Calculated properties

thiophene adsorbed on bare W(110), intact molecule, surface coverage 0.88 nm^-2 by vdW-DF2 (remark: the same calculation in r2SCAN+rVV10 missed its lab check; at best metastable, as a reacted form is lower in r2SCAN+rVV10) → adsorption energy E_ads (negative = exothermic) -1.33 eV
SiO2 on Si(110) (model 2), Si atom (bonded to 4 O at 1.61 to 1.65 Å; 4.7 Å from the defect's centre; 4.1 Å into the amorphous SiO2 from the interface) at a Si dangling bond (backed by three O) (charge 0; spin moment 1 μB; 3.5 Å into the amorphous SiO2 from the interface) in a stack by PBEsol ΔSCF on HSE06 geometries (remark: atoms' shifts narrowly missed their lab check; one small model of the interface; the frozen core made Si's shifts 12% too large in test molecules; includes this model's interface dipole) → initial-state contribution to the Si 2p core-level shift relative to the mean line position inside the defect-free Si 1.66 eV, final-state contribution to the Si 2p core-level shift relative to the mean line inside defect-free Si 2.25 eV
atomic O adsorbed on bare Ir(111), coverage 0.98 per nm² by RPBE (remark: the same calculation in r2SCAN+rVV10 missed its lab check) → adsorption energy E_ads (negative = exothermic) -4.37 eV, energy of adsorption from half an isolated O2 molecule -1.47 eV
the gas-phase ligand exchange IrF6 + Zn(C2H5)2 → Ir(C2H5)F5 + Zn(C2H5)F by transition-state theory with Eckart tunneling on r2SCAN-D4//ωB97X-D3(BJ) (remark: not checked against measurements; in ωB97M-V at 300 °C it's limited by collisions, so only an upper bound; one step's saddle wasn't found in DFT; overstated, as the saddle lies below the reactants; the pair may be trapped as a complex; strong spin-orbit coupling is left out) → log₁₀[k_∞(100 °C)/(cm³ molec⁻¹ s⁻¹)] -9.6, log₁₀[k_∞(200 °C)/(cm³ molec⁻¹ s⁻¹)] -9.6, log₁₀[k_∞(300 °C)/(cm³ molec⁻¹ s⁻¹)] -9.5, log₁₀[k_∞(400 °C)/(cm³ molec⁻¹ s⁻¹)] -9.5